(103)-oriented Sc3TiNi4 surface in P4/mmm, spin polarisation off by DFT-r2SCAN -> E_vac − EF 3.56 eV
(110)-oriented MgZr3N surface in Pm-3m by DFT-r2SCAN -> E_vac − EF 3.40 eV
NdDy3 in P63/mmc, (30-31) surface by r2SCAN+rVV10 -> E_vac − EF 3.20 eV
(100)-oriented CaNiGe2 surface in Cmcm, spin polarisation off by DFT-r2SCAN -> E_vac − EF 3.75 eV
La2I2Br in R-3m, (0001) surface by r2SCAN+rVV10 -> E_vac − EF 3.66 eV
(110)-oriented TcFe4 surface in Fmmm by DFT-r2SCAN -> E_vac − EF 4.17 eV
(221)-oriented LuRu surface in Pm-3m by DFT-r2SCAN -> E_vac − EF 3.78 eV
(10-11)-oriented Hf2GeN surface in P63/mmc by DFT-r2SCAN -> E_vac − EF 3.73 eV
(111)-oriented Pt2Sn surface in I4/mmm by DFT-r2SCAN -> E_vac − EF 4.65 eV
Ba2SrPd in Pnma, (120) surface by DFT-r2SCAN -> E_vac − EF 2.34 eV
(041)-oriented Th2FeB10 surface in Pbam, spin polarisation off by DFT-r2SCAN -> E_vac − EF 3.84 eV
SrPdAl6 in P4/mmm, (102) surface by DFT-r2SCAN -> E_vac − EF 4.17 eV
(010)-oriented Ca3Cu4 surface in Immm by DFT-r2SCAN -> E_vac − EF 2.75 eV
(110)-oriented GdFe2SiC surface in Cmcm by DFT-r2SCAN -> E_vac − EF 2.81 eV
(111)-oriented B2 LaTl surface by DFT-r2SCAN -> E_vac − EF 3.35 eV
(10-1)-oriented Nd2CuTe4 surface in P21 by DFT-r2SCAN -> E_vac − EF 5.26 eV